Simulation summary

formula	space group	theory	result
BaLaMnO4	Pnma	r2SCAN+U	electron density of states mass 17 m_e; effective density of conduction states at 300 K 1.8e+21 per cm³; distance to the next conduction band of its spin 0.00 eV; hole mass 8.1 m_e; hole density of states mass 9.4 m_e; effective density of valence states at 300 K 7.2e+20 per cm³
Li2NiCoP2O8	No. 11	r2SCAN+U	electron density of states mass 20 m_e; effective density of conduction states at 300 K 2.2e+21 per cm³; distance to the next conduction band of its spin 0.00 eV; hole mass 4.9 m_e; hole density of states mass 5.7 m_e; effective density of valence states at 300 K 3.5e+20 per cm³
ZnCu2SiTe2Se2	No. 5	DFT (r2SCAN)	electron density of states mass 0.13 m_e; effective density of conduction states at 300 K 1.2e+18 per cm³; distance to the next conduction band 0.82 eV; hole mass 0.64 m_e; hole density of states mass 1.3 m_e; effective density of valence states at 300 K 3.7e+19 per cm³
rubidium uranium niobium oxide RbUNbO6	No. 74	DFT (r2SCAN)	electron density of states mass 21 m_e; effective density of conduction states at 300 K 2.5e+21 per cm³; distance to the next conduction band 0.00 eV; hole mass 2.6 m_e; hole density of states mass 6.4 m_e; effective density of valence states at 300 K 4.1e+20 per cm³
C9H9BrO	No. 14	r2SCAN+rVV10	electron density of states mass 8.8 m_e; effective density of conduction states at 300 K 6.5e+20 per cm³; distance to the next conduction band 0.00 eV; hole mass 3.5 m_e; hole density of states mass 6.6 m_e; effective density of valence states at 300 K 4.3e+20 per cm³
thallium promethium terbium telluride Tl3Pm2TbTe6	No. 12	r2SCAN+rVV10	electron density of states mass 2.3 m_e; effective density of conduction states at 300 K 8.9e+19 per cm³; distance to the next conduction band 0.13 eV; hole mass 0.22 m_e; hole density of states mass 0.21 m_e; effective density of valence states at 300 K 2.5e+18 per cm³
AgSiBO4	I-4	DFT (r2SCAN)	electron density of states mass 0.51 m_e; effective density of conduction states at 300 K 9.1e+18 per cm³; distance to the next conduction band 4.49 eV; hole mass 5.3 m_e; hole density of states mass 19 m_e; effective density of valence states at 300 K 2.1e+21 per cm³
thallium yttrium molybdenum oxide TlYMo2O8	No. 164	DFT (r2SCAN)	electron density of states mass 4.7 m_e; effective density of conduction states at 300 K 2.6e+20 per cm³; distance to the next conduction band 0.00 eV; hole mass 1.9 m_e; hole density of states mass 2.2 m_e; effective density of valence states at 300 K 8.4e+19 per cm³